crystal & space group & system & theory & remark & result \\
\hline
underdense amorphous InGaZnO$_{4}$ of density 5.24 g/cm³ & - & O atom (of a hydroxyl; neighbours In at 2.14 Å (which has 6 O), In at 2.17 Å (5 O); H at 0.967 Å; 0.97 Å from the defect) at interstitial H (charge +1; as a hydroxyl; nearest metals In at 2.6 Å, In at 2.7 Å, Ga at 3.0 Å, Ga at 3.1 Å and Zn at 3.1 Å) & HSE06 on r2SCAN geometries & such values missed their lab check; a learned potential made the glass & quadrupole coupling C_Q of ¹⁷O -7.13 MHz; field-gradient asymmetry η 0.20 \\
step in which adsorbed Al(CH$_{3}$)$_{2}$Cl$_{2}$ and adsorbed RuCl(CO)$_{3}$ react to give adsorbed Ru(CH$_{3}$)Cl(CO)$_{3}$ and adsorbed Al(CH$_{3}$)Cl$_{2}$ on Al-terminated RuAl(100) & - & - & harmonic transition-state theory on r2SCAN+rVV10//rev-vdW-DF2 & the same calculation in rev-vdW-DF2 missed its lab check on barriers & log10 of the forward rate constant in s⁻¹ (200 °C, per site at unit coverages) -9.2; log10 of the forward rate constant in s⁻¹ (300 °C, per site at unit coverages) -5.1; log10 of the forward rate constant in s⁻¹ (400 °C, per site at unit coverages) -2.3; log10 of the backward rate constant in s⁻¹ (300 °C, per site at unit coverages) 1.4 \\
gas-phase reaction HfCpCl3 + HOSiH2OSiH2OH → Hf(OSiH2OSiH2OH)CpCl2 + HCl & - & path: proton relay through the neighboring OH; second reactant: a molecular model of a pair of neighbouring silanols; surface modeled: silica & transition-state theory with Eckart tunneling on PW6B95-D3(BJ)//ωB97X-D3(BJ) & not checked against measurements; the direct proton transfer may be lower & log10 of the rate constant in cm³ molecule⁻¹ s⁻¹ (100 °C, high-pressure limit) -18.4; log10 of the rate constant in cm³ molecule⁻¹ s⁻¹ (200 °C, high-pressure limit) -18.3; log10 of the rate constant in cm³ molecule⁻¹ s⁻¹ (300 °C, high-pressure limit) -18.2; log10 of the rate constant in cm³ molecule⁻¹ s⁻¹ (400 °C, high-pressure limit) -18.1 \\
Nb on W's site in free-standing monolayer WSe2 (2H) under 4% biaxial tension & - & - & HSE06 & not checked against measurements & formation energy when neutral (from bcc Nb and bcc W) -1.26 eV \\
a free-standing (111) film of 5 cation layers cut from non-polar orthorhombic (Pbcn) HfO2 & - & indexed on a 4.9 × 5.7 × 5.2 Å cell, with 2 H2O taken up on each face per 48 Å² cell & one-shot HSE06 on r2SCAN+rVV10 orbitals and geometries & not checked against measurements; sensitive to the arrangement of H; the k-mesh can miss a band edge & electron affinity (from the bulk band edge, mean of both faces) 1.90 eV \\
model SiOCH: methylated a-SiO$_{2}$, 2.8 Si-CH$_{3}$ nm⁻², 1.4 OH nm⁻² & - & HfI4 adsorbed, 1.45 nm² cell & rev-vdW-DF2//r2SCAN+rVV10 & not checked against measurements; one patch of a glass that a learned potential made; the slab may have a lower form & molecular adsorption energy (negative if bound) -0.74 eV \\
gaseous Sn(NMe2)4 & - & name: tetrakis(dimethylamido)tin (TDMASn) & binary-encounter-Bethe (BEB) theory on Hartree-Fock orbitals with an ωB97M-V threshold & not checked against measurements & peak total electron-impact ionization cross section 34.7 Å²; electron energy at the peak of the ionization cross section 75 eV \\
adsorbed Mo monomer on W(110) stretched biaxially by 3% & - & - & r2SCAN+rVV10 & - & distance to the nearest W atom (at the easiest hop's saddle) 2.38 Å; height above the clean surface's outermost atom (at the easiest hop's saddle) 1.85 Å; Bader charge (at the easiest hop's saddle) -0.05 e; magnitude of its Hirshfeld spin moment (at the easiest hop's saddle) 0.00 μB \\
atomic oxygen adsorbed on suspended monolayer 2H-WS$_{2}$ subjected to 2% equibiaxial tension & - & - & HSE06 & not checked against measurements & formation energy when neutral (from O2 gas) -0.24 eV \\
Al–Gd co-doped polar o-phase ZrO$_{2}$ (Pca2_1) with Al on 3.12% and Gd on 3.12% of cation sites, compensated by vacancies on 1.56% of O sites & - & stress-free, one quasi-random Zr30AlGdO63 cell, lowest unconstrained path found for polarization reversal in 32 formula units & PBEsol & not checked against measurements & switching barrier 14.6 meV per formula unit \\
Ge dangling bond back-bonded to three O atoms near the GeO$_{2}$/Ge(001) interface & - & 3.7 Å into the amorphous GeO2 from interface 2, total charge 0, reaction: Ge• + H2 → Ge-H + H & HSE06 + transition-state theory with a kT/h prefactor & one path at one site in one model; not checked against measurements & log10 of the zero-point-corrected forward rate per second (at 125 °C) -1.2; log10 of the zero-point-corrected forward rate per second (at 400 °C) 4.8; log10 of the zero-point-corrected reverse rate per second (at 125 °C) 10.4; log10 of the zero-point-corrected reverse rate per second (at 400 °C) 11.7 \\
surface reaction CH$_{2}$_ads → CH_ads + H_ads on single-crystal Ru(10$\bar{1}$5) & - & - & harmonic transition-state theory on rev-vdW-DF2 & this method missed its lab check on barriers & log10 of the forward rate constant in s⁻¹ (200 °C) 10.4; log10 of the forward rate constant in s⁻¹ (300 °C) 10.8; log10 of the forward rate constant in s⁻¹ (400 °C) 11.2; log10 of the backward rate constant in s⁻¹ (300 °C, per site at unit coverages) 5.0 \\
gas-phase ion-pair dissociation e⁻ + GeOF$_{2}$ → GeOF⁺ + F⁻ + e⁻ & - & - & CCSD(T)//ωB97X-D3(BJ) & not checked against measurements & thermochemical threshold energy at 0 K 11.46 eV \\
gas-phase dissociative ionization e⁻ + MoEtCl4 → MoEtCl3 + Cl⁺ + 2 e⁻ & - & - & r2SCAN-D4//ωB97X-D3(BJ) & not checked against measurements & thermochemical threshold energy at 0 K 15.36 eV \\
Si2N2O on Si(001) & - & Si dangling bond (backed by three Si, a centre of the Pb family) near the interface, 0.8 Å into the Si from interface 1, total charge 0, reaction: Si• + HF → Si-F + H & LC-ωPBE & one path at one site in one model; the released atom ends up bonded, not free; an end point may not be fully relaxed; not checked against measurements & reverse barrier 2.13 eV \\
the gas-phase ion-pair formation e⁻ + ReO2F → ReO2⁺ + F⁻ + e⁻ & - & - & r2SCAN-D4//ωB97X-D3(BJ) & not checked against measurements; a ground state's spin is unsure & thermochemical threshold energy at 0 K 11.96 eV \\
aqueous cleavage of the Si-O bond of Si(OH)2-O in the ring Si(OH)2O(SiH2O) (a cluster model of strained SiO2) by HF with H3O⁺ & - & 3 further explicit waters, etchant at 1 mol/L, its parts already together, associative path & LC-ωPBE-D3(BJ)/SMD//B3LYP-D4 & this method missed its lab check & Gibbs energy of the reactant complex relative to the separated reactants (25 °C) 30.9 kJ/mol; Gibbs energy of the first transition state relative to the separated reactants (Si-F forms and 2 H transfers, 25 °C) 38.6 kJ/mol; Gibbs energy of the intermediate relative to the separated reactants (adduct, 25 °C) -10.4 kJ/mol; Gibbs energy of the product complex relative to the separated reactants (25 °C) -90.8 kJ/mol \\
clean GaAs(001)-β2(2×4) & - & reaction AsH3(g) → AsH2* + H* (dissociative adsorption) at the two atoms of one dimer (bare As and bare As), the dimer is a top one, 2.55 nm² cell & rev-vdW-DF2//r2SCAN+rVV10 & r2SCAN+rVV10 missed its lab check on barriers; a higher saddle may lie on the way & transition-state energy (relative to the separated reactants) 1.48 eV; reverse barrier 0.40 eV \\
cubic Mo & Im$\bar{3}$m, No. 229 & freestanding 2.23 nm thick membrane with (110) surface orientation, made, 10 atomic layers, 300 K, current along [001] & PBEsol on rescaled r2SCAN geometries & not checked against measurements & ballistic conductance per width (Fermi level shifted by -0.2 eV) 38.1 G₀/nm; ballistic conductance per width (Fermi level shifted by -0.1 eV) 38.5 G₀/nm; ballistic conductance per width (Fermi level shifted by +0.1 eV) 39.6 G₀/nm; ballistic conductance per width (Fermi level shifted by +0.2 eV) 42.5 G₀/nm \\
cubic NiAl & Pm$\bar{3}$m, No. 221 & in hydrostatic tension & PBEsol & - & hydrostatic tensile stress (at 0.8% mean linear strain) 3.96 GPa; hydrostatic tensile stress (at 2% mean linear strain) 9.05 GPa; hydrostatic tensile stress (at 4% mean linear strain) 15.8 GPa; hydrostatic tensile stress (at 6% mean linear strain) 20.6 GPa; hydrostatic tensile stress (at 8% mean linear strain) 24.0 GPa \\
(110) surface of niobium carrying 0.8 F per nm² on the terrace & - & etch step *NbF2 + *F → NbF3(g) (the Nb is an adatom, and takes F from the terrace), 1.23 nm² cell & transition-state theory on rev-vdW-DF2//r2SCAN+rVV10 & not checked against measurements; the products lie above the transition state & log10 of the rate constant of crossing the barrier in s⁻¹ (25 °C) 2.2; log10 of the rate constant of crossing the barrier in s⁻¹ (250 °C) 6.9; log10 of the rate constant of crossing the barrier in s⁻¹ (600 °C) 9.4 \\
isolated neutral Br–Cs atom pair & - & lowest electronic state found, spin-unrestricted & scalar-relativistic r2SCAN & - & net number of unpaired spins (0.3 Å apart) 2; net number of unpaired spins (0.35 Å apart) 2; net number of unpaired spins (0.4 Å apart) 0.00; net number of unpaired spins (0.45 Å apart) 0.00; net number of unpaired spins (0.5 Å apart) 2; net number of unpaired spins (0.7 Å apart) 2 \\
Cd-doped polar orthorhombic ZrO$_{2}$ (Pca2₁) with Cd on 9.38% of cation sites and charge-compensating vacancies on 4.69% of O sites & - & stress-free, one quasi-random Zr29Cd3O61 cell & r2SCAN+rVV10 & not checked against measurements; the polar phase is strongly distorted & lattice constant a 5.238 Å; lattice constant b 5.087 Å; lattice constant c 5.138 Å \\
O-vacancy defect in amorphous Ga$_{2}$O$_{3}$ & - & - & DD-PBE0 & a learned potential made the glass; not checked against measurements & standard deviation over sites of the lowest single-hop barrier (charge +2, the vacancy moves) 0.31 eV \\
SiGe (F-43m) with P on 3.7% of the Ge sites (8.7×10²⁰ cm⁻³) & - & ordered alloy, periodic array of neutral dopants, at the undoped r2SCAN lattice, no spin-orbit coupling & HSE06 on r2SCAN geometries & this method missed its lab check; the Fermi level is uncertain & Fermi level above the valence band edge 1.325 eV \\
clean cobalt (0001) surface & - & ordered monolayer of the amine C4H11N (R-NH2 → RNH2*, R = butyl), 5.44 molecules per nm², 2 per cell & optB88-vdW on rev-vdW-DF2 geometries & not checked against measurements; uncertain by about 0.2 μB & change in the ferromagnetic slab's spin moment on coating -0.2 μB per molecule \\
an isolated pair of neutral Li and As atoms & - & lowest electronic state found, positive if the As end is positive & scalar-relativistic r2SCAN & - & dipole moment (0.35 Å apart) -0.88 D; dipole moment (0.4 Å apart) -1.12 D; dipole moment (0.45 Å apart) -1.36 D; dipole moment (0.5 Å apart) -1.51 D; dipole moment (0.6 Å apart) -1.49 D; dipole moment (0.7 Å apart) -1.41 D \\
gaseous SnH(vinyl) & - & name: hydrido(vinyl)tin & ωB97M-V//ωB97X-D3(BJ) & - & ground-state spin multiplicity 1 \\
amorphous Si$_{3}$N$_{4}$ surface with 4.3 NH$_{2}$ nm⁻² and 4.3 NH nm⁻² & - & tricarbonyl(1,3-cyclohexadiene)ruthenium adsorbed on a full inhibitor layer of acetylacetone (enol) (bound by Hacac + NH2* → C5H7O2* + NH3; 3.4 per nm²), less one molecule per cell,, 1.16 nm² cell, gas at 10 Pa & transition-state theory on r2SCAN+rVV10 & not checked against measurements; one patch of a glass that a learned potential made; the slab has a lower form; with estimated vibrations & log10 of the equilibrium fractional coverage by the intact molecule, ignoring reactions (250 °C) -7.4 \\
wurtzite AlN with La on 25% of the cation sites, with the dopants filling adjacent basal planes in turn & - & stress-free, Al36La12N48 cell & r2SCAN+rVV10 & not checked against measurements & lattice constant a 3.262 Å; lattice constant c 5.474 Å \\
wet-etch reaction in which HF in water breaks the Si-Si bond of silicon modeled as a Si(SiH$_{3}$)$_{2}$(OH)-SiH$_{3}$ cluster & - & 2 further explicit waters, etchant at 1 mol/L, an alternative to the lowest path found, associative path & LC-ωPBE-D3(BJ)/SMD//B3LYP-D4 & this method missed its lab check & Gibbs energy barrier at 25 °C (largest rise from the reactants or any minimum reached first) 126.4 kJ/mol \\
an isolated pair of neutral O and Ba atoms & - & lowest electronic state found, spin-unrestricted & scalar-relativistic r2SCAN & - & expectation value of S² (1.1 Å apart) 0.00; expectation value of S² (1.2 Å apart) 0.00; expectation value of S² (1.3 Å apart) 0.00; expectation value of S² (1.4 Å apart) 0.00; expectation value of S² (1.5 Å apart) 0.00; expectation value of S² (1.6 Å apart) 0.00 \\